Computed values

With SCAN, we obtain for tetragonal CaMgInZn4 [I-4m2] (remark: doubtful: it includes the strain energy of another functional's geometry) an energy of mixing from CaMg2Zn4 and CaIn2Zn4 in the I4/mmm structure of -43.60 meV/atom.